crystal & symmetry & theory & formation enthalpy [eV per atom] \\
\hline
RbSbClF$_{5}$ & Cmcm, orthorhombic & DFT-PBEsol & -2.3 \\